Task: estimate the r2SCAN+rVV10 result for CuNb in P4/mmm.
Answer: density of states within about 0.2 eV of the Fermi level 0.835 states/eV per atom and mean Fermi velocity 5.222 10⁵ m/s

Task: estimate the r2SCAN+SOC result for Ni3Zn in P4/mmm.
Answer: density of states within about 0.2 eV of the Fermi level 0.932 states/eV per atom, largest spin moment on one atom 0.802 μB and largest orbital moment on one atom, in size 0.054 μB

Q: What does r2SCAN+SOC give for Nb3C2 in P-3m1?
A: The density of states within about 0.2 eV of the Fermi level is 0.517 states/eV per atom.

Q: What does DFT-r2SCAN give for Ca2CuHgP2 in P-6m2?
A: The density of states within about 0.2 eV of the Fermi level is 0.434 states/eV per atom.

Q: What does TASK give for CuO3Pt in R-3?
A: The density of states within about 0.2 eV of the Fermi level is 0.791 states/eV per atom.

Task: estimate the SOGGA result for NbO6Pb2Sn in R3m.
Answer: density of states within about 0.2 eV of the Fermi level 0.284 states/eV per atom

Q: What does BEEF-vdW give for Cd7Sn3 in C2/m?
A: The density of states within about 0.2 eV of the Fermi level is 0.419 states/eV per atom.

Task: estimate the HSE12s result for InSc2Zn in Pmmm.
Answer: density of states within about 0.2 eV of the Fermi level 0.503 states/eV per atom, mean Fermi velocity 4.303 10⁵ m/s, shear modulus (Hill average) 43.18 GPa, Young's modulus (Hill average) 108.6 GPa, Poisson's ratio (Hill average) 0.258 and longitudinal speed of sound in a polycrystal 4.941 km/s

Q: What does DFT-HSE06 give for Pt5Ta in C2/m (-1.5% biaxial strain in the (001) plane)?
A: The density of states within about 0.2 eV of the Fermi level is 0.407 states/eV per atom, the energy relative to the unstrained cell is 7.742 meV/atom and the mean in-plane stress, positive in tension is -5.565 GPa.

Q: What does MS-B86bl give for CGeSiSn in P3m1?
A: The density of states within about 0.2 eV of the Fermi level is 0.043 states/eV per atom.

Task: estimate the DFT-HSE06 result for In3Zr in I4/mmm (+1.2% biaxial strain in the (001) plane).
Answer: density of states within about 0.2 eV of the Fermi level 0.323 states/eV per atom, mean Fermi velocity 7.231 10⁵ m/s, energy relative to the unstrained cell 3.616 meV/atom and mean in-plane stress, positive in tension 2.263 GPa

Task: estimate the HISS result for CuLaSi in P63/mmc.
Answer: density of states within about 0.2 eV of the Fermi level 0.139 states/eV per atom